DFT results

According to PET-OMat-S (machine-learned potential), triclinic ordered Si0.75Ge2.25N4 (P1) (remark: doubtful: the cell isn't fully relaxed) has a transverse speed of sound in a polycrystal of 4.569 km/s and an elastic Debye temperature of 657.0 K.
At the DFT (PBEsol) level, tetragonal Zr4CAs4 (I4/mmm) shows a lowest optical phonon at the zone centre (negative if imaginary) of -58.46 cm⁻¹.
According to DFT (PBE), Cd substituting for Ag (site 2 of 2) in 4H-Ag (P63/mmc) (1 in 36) has a lattice constant a of 2.946 Å, a lattice constant c of 9.550 Å, a mean distance from the doped site to its 12 nearest neighbours of 2.952 Å and a change in volume per atom of 0.351 %.
At the r2SCAN+D4 level, a 2D slab of brucite (MgH2O2) (1L nanosheet) shows an electron affinity of 0.76 eV.
At the DFT (r2SCAN) level, a neutral Nb vacancy in TiNbRu2 (Fm-3m) (32-atom cell) shows a density of states within about 0.4 eV of the Fermi level of 0.517 states/eV per atom.
According to DFT-LDA, a 2D slab of monoclinic ReMoSe4 (Cm) (2L) has a work function of 4.47 eV.
At the DFT (PBE) level, a neutral magnesium-on-zinc antisite in trigonal ordered Mg0.5Zn0.5O (P3m1) (36 atoms per supercell) shows a mean outward shift of the defect site's first shell of neighbours of -0.021 Å and a largest shift of a host atom of 0.036 Å.
At the EAM (force field) level, the (11-20) surface plane of rhombohedral AlCuAg (R3m) (5.7 Å thick) shows a surface energy of 1.27 J/m².
According to DFT (PBEsol), the (100) surface plane of monoclinic NiCoSi4 (C2/m) (6.2 Å thick) has a mean distance to the nearest neighbour of 2.271 Å, a distance between the film's outermost nuclei of 4.419 Å and a shortest distance between two atoms of 2.247 Å.
According to DFT (PBEsol), orthorhombic ordered Sn0.75Si0.25 (Fmm2) (remark: doubtful: it includes the strain energy of another functional's geometry) has an energy of mixing from Si and Sn in the I4/mmm structure of 82.34 meV/atom.
According to DFT (PBE), Cd substituting for Ga in InGaPSb (R3m) (1 in 7) has a density of states within about 0.4 eV of the Fermi level of 0.153 states/eV per atom.
At the DFT (PBE) level, hexagonal TiAl2MgN4 (P-6m2) shows a volume of 11.1 Å³ per atom.
At the PET-OMat-S (machine-learned potential) level, neutral hydrogen in an interstitial position in rhombohedral ordered GeS0.5Se0.5 (R3m) (28-atom cell, μ_i = μ_i(pure element)) shows a formation energy of 0.95 eV.
At the PBE+D3(BJ) level, a 2D slab of rhombohedral ordered In0.5Ga0.5S (R3m) (4L) (remark: doubtful) shows an ionization energy of 6.25 eV.
According to DFT (PBEsol), monoclinic ordered NiGe0.25Si0.75 (Pm) has a volume of 12.1 Å³ per atom.
According to DFT-LDA, the (001) surface of BaGeO3 (P212121) (19.3 Å film) has an ionization energy of 5.49 eV.
At the WC level, the (001) surface plane of face-centered cubic cobalt (14.1 Å thick) (remark: doubtful: it includes the strain energy of another functional's geometry) shows a surface energy of 2.91 J/m². In experiments on Co (Fm-3m), the mean surface energy is 1.95 J/m² (solid at melting point).
According to DFT (PBE), the (100) surface plane of tetragonal NbMnO4 (I-4m2) (3.9 Å thick) has a mean distance to the nearest neighbour of 1.863 Å, a distance between the film's outermost nuclei of 3.038 Å and a shortest distance between two atoms of 1.770 Å.
At the r2SCAN+rVV10 level, the (100) surface plane of orthorhombic RuMo2TiN2 (Imm2) (4.2 Å thick) shows a density of states within about 0.2 eV of the Fermi level of 0.800 states/eV per atom.
According to WC, the (110) surface plane of chalcopyrite copper gallium diselenide (I-42d) (7.9 Å thick) has a surface energy of 0.46 J/m².
At the DFT (PBE) level, the (010) surface of TaNbP4 (Cm) (8.2 Å film) shows a surface energy of 1.86 J/m².
According to DFT (PBEsol), the (11-20) surface plane of trigonal Zn2BeS3 (P3m1) (7.3 Å thick) has a surface energy of 0.50 J/m².
At the GLLB-SC level, the neutral tellurium vacancy (next to 1 Bi and 2 Sb) in a sheet of Bi3SbSe2Te4 (20 atoms per supercell) shows a theoretical gap between filled and empty levels of 0.699 eV.
At the MACE-MPA-0 (machine-learned potential) level, trigonal Ru9Nb2Ta (P-3m1) (remark: without LO-TO splitting) shows a highest zone-center phonon of 189 cm⁻¹.